{"formula": "Ti_Al point defect close to the interface of amorphous Al₂O₃ on amorphous InGa₃Zn₂O₈", "case": "0.0 Å into the amorphous InGa3Zn2O8 from interface 1, at a site bonded to 5 O", "xc": "hybrid DFT (HSE06)", "remark": "one site in one model", "total spin magnetisation in charge state +1 [Bohr magnetons]": 0.00, "length of the shortest bond formed by the Ti atom, with O, charge state +1 [angstrom]": 1.826, "IAO atomic charge of Ti for the defect in charge state +1 [e]": 1.59}
{"formula": "a-InGaZnO₄", "case": "reaction In-O + H2 → In-H + H-O of one molecule with one In-O bond, at one 2.09 Å bond picked for a low transition state, with the attacked In bonded to 5 O, and the leaving O to 1 Zn and 2 In at angles of 93° and 132° to the bond", "xc": "r²SCAN+rVV10", "remark": "barely checked against measurements; a learned potential made the glass; other bonds change too; probably about 0.2 eV too low, to judge by coupled cluster on molecules; the search is unsure in glasses with a metal; reducing the cations instead may be far more favourable; includes a lasting rearrangement of the glass", "TS energy (relative to the isolated molecule and bare glass) [eV]": 0.54}
{"formula": "gaseous SeS", "case": "name: selenium monosulfide", "xc": "G0W0@ωB97X-D3(BJ)//ωB97X-D3(BJ)", "remark": "not checked against measurements", "ionisation energy of occupied level 7, counted from the highest, degenerate levels grouped [eV]": 20.0, "ionisation energy of occupied level 8, counted from the highest, degenerate levels grouped [eV]": 24.1, "ionisation energy of occupied level 9, counted from the highest, degenerate levels grouped [eV]": 24.8}
{"formula": "unmodified β-Si₃N₄(0001) surface", "case": "etch step CF4(g) → CF2 (on 1 N) + 2 F (each on 1 Si), with the surface's Si-N formed (CF4 breaking its C-F bond), 1.50 nm² cell", "xc": "r²SCAN+rVV10", "remark": "not checked against measurements; the surface is metastable, as it has a lower form", "intrinsic activation energy (relative to the adsorbed reactant) [eV]": 0.52, "ETS − E_separated reactants [eV]": 0.10, "activation barrier in the reverse direction [eV]": 5.10, "Ea,overall (largest rise from any state to a later one) [eV]": 0.52}